First-principles data

## amorphous HfO₂ with 6.7 OH/nm², reaction [CH3S]* + HfCl4 → Cl* + [CH3S]HfCl3 at a full inhibitor layer of methanethiol (bound by MeSH + OH* → CH3S* + H2O; 3.3 per nm²), at a gas pressure of 10 Pa, in a 1.19 nm² simulation cell
transition-state theory on rev-vdW-DF2//r2SCAN+rVV10 results
remark: not checked against measurements; from a constrained structure, not a true saddle; in the adsorbed product the ligand only bridges to the surface; one patch of a glass that a learned potential made; the constraint may raise the top; the products lie above the transition state; with estimated vibrations
log10 of the site-normalized net reaction rate in s⁻¹ at 150 °C, with competing channels neglected: 1.2
log10 of the site-normalized net reaction rate in s⁻¹ at 250 °C, with competing channels neglected: 1.4
log10 of the site-normalized net reaction rate in s⁻¹ at 350 °C, with competing channels neglected: 1.1

## bare TiN(100), MoO2Cl2 adsorbed on a full inhibitor layer of iodoethane (bound by EtI → C2H5* + I*; 1.7 per nm²), less one molecule per cell,, 1.78 nm² cell, gas at 10 Pa
transition-state theory on r2SCAN+rVV10 results
remark: not checked against measurements; its electronic state is in doubt; the inhibitors move aside, over an unknown barrier; with estimated vibrations
log10(θ) at adsorption-desorption equilibrium for the intact molecule, 400 °C, reactions ignored: 0.0

## W(110) (clean surface), MoO2Cl2 adsorbed on a full inhibitor layer of ethanol (bound by EtOH → C2H5O* + ½ H2; 6.7 per nm²), less one molecule per cell,, at a gas pressure of 10 Pa, in a 1.48 nm² simulation cell
transition-state theory on r2SCAN+rVV10 results
remark: not checked against measurements; it binds more strongly between the inhibitors; the adsorbed precursor is ionized, so this holds only at about one per cell; the reference layer relaxed to a lower form; with estimated vibrations
log10(θ) at adsorption-desorption equilibrium for the intact molecule, 400 °C, reactions ignored: -6.4

## amorphous SiO₂ with 4.1 OH/nm², reaction C2F3O2* + H2O → CF3COOH + OH* at a full inhibitor layer of CF3COOH (bound by CF3COOH + OH* → C2O2F3* + H2O; 3.4 per nm²), 1.45 nm² surface unit cell
r2SCAN+rVV10 results
remark: an unconfirmed saddle; one patch of a glass that a learned potential made; the slab has a lower form
Bader charge on the reacting Si atom in the transition state: 3.35 e
Bader charge on the reacting H atom in the transition state: 0.66 e

## 0.25 ML O(hcp)/Ru(0001) in the (2×2) phase, reaction Ru(EtCp)2 → C14H17Ru* + H* (by C-H scission, on the surface's metal atoms; Ru(EtCp)2 = bis(ethylcyclopentadienyl)ruthenium) at a full inhibitor layer of aniline (bound by aniline → C6H6N* + ½ H2; 4.0 per nm²), less one molecule per cell,, at a gas pressure of 10 Pa, in a 1.76 nm² simulation cell
transition-state theory on r2SCAN+rVV10 results
remark: not checked against measurements; assumes that the H is carried off; with estimated vibrations
log10 of the site-normalized net reaction rate in s⁻¹ at 150 °C, with competing channels neglected: -1.8
log10 of the site-normalized net reaction rate in s⁻¹ at 250 °C, with competing channels neglected: -1.5
log10 of the site-normalized net reaction rate in s⁻¹ at 350 °C, with competing channels neglected: -1.3

## Cu(111) (clean surface), HfCl4 adsorbed on a full inhibitor layer of pinacolborane (bound by HBpin → BC6H12O2* + ½ H2; 2.7 per nm²), less one molecule per cell,, 1.48 nm² surface unit cell
transition-state theory on rev-vdW-DF2//r2SCAN+rVV10 results
remark: not checked against measurements; the inhibitors move aside, over an unknown barrier; with estimated vibrations
Arrhenius Ea for molecular desorption at 250 °C: 1.03 eV
150 °C rate constant for desorption as the intact molecule, as log10(k/s⁻¹): 4.5
250 °C rate constant for desorption as the intact molecule, as log10(k/s⁻¹): 6.9
350 °C rate constant for desorption as the intact molecule, as log10(k/s⁻¹): 8.5